low-density a-InGaZnO4 containing one V_O, ρ = 5.24 g cm⁻³, structure 6, 168 atoms per cell / HSE06 + transition-state theory with r²SCAN prefactors (remark: a learned potential made the glass; not checked against measurements; corrected for the glass's own relaxation) / log10 of the defect diffusion coefficient in cm²/s for charge state +2 at 100 °C: -24.6 / log10 of the defect diffusion coefficient in cm²/s for charge state +2 at 200 °C: -19.4 / log10 of the defect diffusion coefficient in cm²/s for charge state +2 at 300 °C: -16.1 / log10 of the defect diffusion coefficient in cm²/s for charge state +2 at 400 °C: -13.8
amorphous HfO2 with 6.7 OH per nm², H2O adsorbed on a full inhibitor layer of butylphosphonic acid (bound by BuPO3H2 + OH* → PC4H10O3* + H2O; 3.3 per nm²), 1.19 nm² cell / transition-state theory on r²SCAN+rVV10 (remark: this method missed its lab check on layers' densities and losses; includes a rearrangement of the surface; one patch of a glass that a learned potential made) / activation energy of non-dissociative desorption at 250 °C (Arrhenius): 0.80 eV / log10 A (s⁻¹), molecular desorption, 250 °C: 17.1 / common logarithm of k_des in s⁻¹ for the molecularly adsorbed species leaving intact at 150 °C: 7.5 / common logarithm of k_des in s⁻¹ for the molecularly adsorbed species leaving intact at 250 °C: 9.4 / common logarithm of k_des in s⁻¹ for the molecularly adsorbed species leaving intact at 350 °C: 10.6 / common logarithm of k_des in s⁻¹ for the molecularly adsorbed species leaving intact at 450 °C: 11.5
(2×1)-reconstructed Si(100) carrying one F on every dimer atom, etch step (*Ge)(*Si)SiF2 + F(g) → (*Si)SiF3 + *Ge• (F• breaking the Si-Ge back bond, from the Si side; once the site has reacted with 1 F2; Ge in place of one of the site's Si neighbours), surface area of 1.18 nm² per cell / RPBE//r²SCAN+rVV10 (remark: not checked against measurements; the path was followed in a higher electronic state) / ΔE from the separated reactants to the product: -3.93 eV
gas-phase DEA channel MoOCl(OH) + e⁻ → MoOCl⁻ + OH / PBE0-D3(BJ)//ωB97X-D3(BJ) (remark: not checked against measurements; a ground state's spin is unsure) / reaction threshold energy from thermochemistry at 0 K: 3.16 eV
adsorbate-free (111) surface of CoSi2 with Si/Co/Si as its top three atomic layers, C atom (bonded to O and 2 C, and to Co of the surface) of intact adsorbed acetylacetone (enol), adsorbed at a surface density of 0.91 × 10¹⁴ per cm² / r²SCAN ΔSCF on r²SCAN+rVV10 geometries (remark: not checked against measurements) / core-level C 1s binding-energy shift (relative to C bonded to O and 2 C in gaseous Hacac, 1.25, 1.43 and 1.50 Å from its heavy neighbours, after adding the adsorbate-free surface's work function): -2.27 eV / initial-state part of the C 1s shift (relative to C bonded to O and 2 C in gaseous Hacac, 1.25, 1.43 and 1.50 Å from its heavy neighbours, after adding the adsorbate-free surface's work function): 0.95 eV / final-state (screening) part of the C 1s shift (relative to C bonded to O and 2 C in gaseous Hacac, 1.25, 1.43 and 1.50 Å from its heavy neighbours, after adding the adsorbate-free surface's work function): -3.22 eV
amorphous Ga-Zn oxide (Ga:Zn = 1:5), O atom (bonded to 4 Zn; 3.13 Å from the defect) at an O vacancy (charge +2; the missing O was bonded to 4 Zn; nearest metals Zn at 1.9 Å, Zn at 2.4 Å, Zn at 2.7 Å, Zn at 2.8 Å and Ga at 3.1 Å) / HSE06 on r²SCAN geometries (remark: such values missed their lab check; a learned potential made the glass; includes a lasting rearrangement of the glass) / ¹⁷O NMR quadrupolar coupling parameter C_Q: -2.48 MHz
single Mo atom on free-standing monolayer 1H-WSe2 with one Se of the top layer substituted by O / HSE06+rVV10 on r²SCAN+rVV10 geometries (remark: not checked against measurements; assumes that the spin changes freely) / E_b(top→bottom) through the sheet, referenced to the landing site: 1.05 eV / activation energy for passing through the sheet from below, starting from the landing site: 0.91 eV
(101) face of alpha-cristobalite SiO2 carrying 4.9 hydroxyls per square nanometre as single silanols, C atom (in C6H18HfN3OZn; bonded to 3 H and N; one of 6 alike) of the adsorbed product of the step Zn-O-H* + Hf(NMe2)4 → Zn-O-Hf(NMe2)3* + HNMe2 (earlier: ZnMe2 binds at O-H and loses Me as CH4, then H2O replaces the grafted group's Me with OH, releasing CH4), adsorbed at a surface density of 0.61 × 10¹⁴ per cm² / PBEsol ΔSCF on r²SCAN+rVV10 geometries (remark: its lab check passed, but had no case like this; the product may have lower forms) / C 1s BE (vs. E_vac of the adsorbate-free surface, one-point calibration to experiment): 291.50 eV
amorphous In-Ga-Zn-O (In:Ga:Zn = 1:4:1), O atom (bonded to 1 In and 2 Ga at 1.84 to 2.25 Å), pristine structure from quench run 2 / HSE06 on r²SCAN geometries (remark: such values missed their lab check; a learned potential made the glass) / ¹⁷O NMR quadrupolar coupling parameter C_Q: -5.51 MHz
In3AlAs4 (space group P-43m), Co on In's site, an ordered alloy / r²SCAN+rVV10 (remark: this charge state isn't settled) / shortest Co–As bond length, q = 0: 2.39 Å / displacement of Co from the lattice site in charge state 0: 0.01 Å
amorphous In-Ga-Zn-O (In:Ga:Zn = 1:2:1), O atom (bonded to 1 In, 1 Ga and 1 Zn; 2.89 Å from the defect) at an O vacancy holding one H (charge -1; as H on metal; the missing O was bonded to 1 In, 2 Ga and 1 Zn; nearest metals Ga at 1.6 Å, In at 1.8 Å, Ga at 2.1 Å, Zn at 2.6 Å and Zn at 3.6 Å) / LAK on r²SCAN geometries (remark: such values missed their lab check; a learned potential made the glass; metals trap two of the electrons, and in HSE06 such forms are almost never as stable as charge +1) / ¹⁷O NMR quadrupolar coupling parameter C_Q: 4.54 MHz
AlF + H → Al + HF (all species adsorbed on Ir(111)) / r²SCAN+rVV10//rev-vdW-DF2 (remark: this method puts whole depositions too far uphill) / ΔE_r (each adsorbed species calculated separately): 2.66 eV
4H-SiC (space group P6_3mc, hexagonal), O_{C} defect, polytype 4H, total charge Q = +2, local symmetry C_3v / RPBE at r²SCAN's lattice / average O–Si bond length over 4 bonds to the defect O: 2.006 Å
ligand-dissociation step Ru(cyclo[CCH2CH2CHCHCH2CH2CH])(CO)3* ⟶ Ru(CO)3* + cyclo[CCH2CH2CHCHCH2CH2CH]* at the Ru(0001) surface / harmonic transition-state theory on RPBE//rev-vdW-DF2 (remark: the saddle is mainly another motion than the bond's breaking) / log10 of the reverse rate coefficient in s⁻¹ per surface site at 300 °C, for unit coverages of the reacting species: 8.2
formation of Ta(NH3)* and (CH3)3CN* from Ta((CH3)3CN)(NH3)* on the N-terminated (10-11) facet of ε-phase TaN / harmonic transition-state theory on RPBE//rev-vdW-DF2 (remark: the saddle has no imaginary mode on a rigid slab) / log₁₀ of the forward rate constant k_f (s⁻¹) at 200 °C: 1.0 / log₁₀ of the forward rate constant k_f (s⁻¹) at 300 °C: 3.0 / log₁₀ of the forward rate constant k_f (s⁻¹) at 400 °C: 4.4 / log10 of the reverse rate coefficient in s⁻¹ per surface site at 300 °C, for unit coverages of the reacting species: 2.5
dissociation of adsorbed BH into B* and H* on Mo(110) at a B precoverage of 23.2 nm⁻², in-plane cell area 1.12 nm² / optB88-vdW//rev-vdW-DF2 (remark: not checked against measurements) / ΔE_r (each adsorbed species calculated separately): -0.40 eV